HSE06 hybrid DFT run on MgAgSc2 (#63) (remark: doubtful: it includes the strain energy of another functional's geometry) finished: enthalpy of formation = -0.17 eV/atom
PBEsol+D3(BJ) run on Al2Ag2La (#139) (remark: doubtful: it includes the strain energy of another functional's geometry) finished: enthalpy of formation = -0.31 eV/atom
DFT (PBEsol) run on GaAlTeSSe (#9), m/n superlattice, m = 1, n = 1 finished: enthalpy of formation = -0.62 eV/atom
DFT (PBEsol) run on Bi2CuFe3Sb2Te4 (#6), m/n superlattice, m = 1, n = 1 (remark: not the ground state) finished: enthalpy of formation = 0.28 eV/atom
BLYP run on 1T-LiTiS2 (P-3m1) (remark: doubtful: it includes the strain energy of another functional's geometry) finished: enthalpy of formation = -1.54 eV/atom
DFT (PBEsol) run on CdCo2Nd (#51) (remark: doubtful: the run may have ended in a false, metastable or unconverged electronic or spin state) finished: enthalpy of formation = -0.09 eV/atom
optB88-vdW run on Cu2PdAuSn2 (I4mm), 1 + 1 superlattice (remark: doubtful: it includes the strain energy of another functional's geometry) finished: enthalpy of formation = -0.17 eV/atom
PET-OMAD-S (machine-learned potential) run on InBiP2 (#160) finished: enthalpy of formation = 0.11 eV/atom
PET-MAD-S 1.6 (machine-learned potential) run on MoWAg2CuAl3 (Pm), 2 + 2 superlattice finished: enthalpy of formation = 0.18 eV/atom
r²SCAN+SOC run on TaTi (#59) (remark: doubtful: it includes the strain energy of another functional's geometry) finished: enthalpy of formation = 0.07 eV/atom
r²SCAN+rVV10 run on ordered Sr0.5Ca0.5Co2Ga2 (#13), m/n superlattice, m = 2, n = 2 finished: enthalpy of formation = -0.14 eV/atom
DFT (PBEsol) run on ordered Ba0.5Sr0.5C2 (#8), m/n superlattice, m = 1, n = 1 finished: enthalpy of formation = 0.12 eV/atom
DFT (PBEsol) run on Ni4PdCoFe2 (#51), m/n superlattice, m = 2, n = 2 finished: enthalpy of formation = -0.05 eV/atom
DFT-LDA run on TaV5 (P-3m1) (remark: doubtful: it includes the strain energy of another functional's geometry) finished: enthalpy of formation = 0.06 eV/atom
DFT-LDA run on Sn2Ti4CP (#187), m/n superlattice, m = 2, n = 2 (remark: doubtful: it includes the strain energy of another functional's geometry) finished: enthalpy of formation = -0.81 eV/atom
OFR2 run on LaCoCuSi2 (P4/nmm) (remark: doubtful: it includes the strain energy of another functional's geometry) finished: enthalpy of formation = -0.63 eV/atom